Q: What does r2SCAN+rVV10, averaged at 300 K give for In2S3 (#167)?
A: The avg. m_h* is 0.98 m_0.